Calculated properties

formula & symmetry & case & theory & remark & energy of substitution [eV] \\
\hline
V$_{5}$MoSi$_{2}$ & P-4m2, no. 115 & substitutional Ti impurity at the vanadium site (Ti$_\text{V}$) (site 1 of 2), 1 out of 20 & DFT-HSE06 & - & 0.45 \\
Rh$_{3}$Sn$_{4}$ & R-3m, no. 166 & substitutional Ag impurity at the Rh site (AgRh) (next to 2 Rh and 6 Sn), 1 out of 12 & DFT-PBEsol & - & 0.59 \\
ferroelectric LiTaO$_{3}$ & - & substitutional S impurity at the O site (SO), 1 out of 24 & DFT-r2SCAN & - & 4.52 \\
NiAs-type AlAs & P6$_{3}$/mmc, no. 194 & substitutional Ge impurity at the As site (GeAs), 1 out of 36 & DFT-HSE06 & doubtful: it includes the strain energy of another functional's geometry & 1.43 \\
Pd6AgSb & P4/mmm & Cd substituting for Ag, 1 in 4 & DFT-HSE06 & - & -1.15 \\
YScMn$_{2}$CSi$_{2}$ & Cm, no. 8 & substitutional Cu impurity at the Mn site (CuMn) (site 1 of 2), 1 out of 8 & DFT-HSE06 & doubtful: it includes the strain energy of another functional's geometry & -0.14 \\
Pb$_{7}$Se$_{5}$Te$_{2}$ & C2/m, no. 12 & substitutional Bi impurity at the Pb site (BiPb) (site 1 of 4), 1 out of 21 & DFT-r2SCAN & - & 1.33 \\
Ta$_{4}$V$_{2}$Si$_{5}$ & C2/c, no. 15 & substitutional As impurity at the Si site (As$_\text{Si}$) (next to 3 Si, 5 Ta and 2 V), 1 out of 20 & SevenNet-0 (machine-learned potential) & - & -0.01 \\
Mg$_{3}$Y$_{3}$PtPd$_{2}$ & P31m, no. 157 & substitutional Sn impurity at the Mg site (SnMg), 1 out of 9 & DFT-HSE06 & - & -0.91 \\
Cd5ZnS3Te3 & Cm & Hg substituting for Cd (site 2 of 5), 1 in 15 & DFT-PBEsol & - & 0.79 \\
InGa$_{2}$Sb$_{3}$ & P3m1, no. 156 & substitutional Si impurity at the Sb site (SiSb) (site 3 of 6), 1 out of 18 & PET-OMat-S+D3(BJ) (machine-learned potential) & - & 0.60 \\
Hf$_{2}$GaC & P6$_{3}$/mmc, no. 194 & substitutional In impurity at the Ga site (InGa), 1 out of 8 & MACE-MPA-0 (machine-learned potential) & - & 0.35 \\